First-principles data

methylated a-SiO2 slab modeling SiOCH, bearing 2.8 Si-CH3 groups and 1.4 OH groups per nm², reaction O-H* + SiH3(nBu) → O-SiH2(nBu)* + H2 (SiH3(nBu) = butylsilane), 1.45 nm² surface unit cell by r2SCAN+rVV10 (remark: one patch of a glass that a learned potential made; the slab may have a lower form) => length of the new Si-O bond in the product 1.65 Å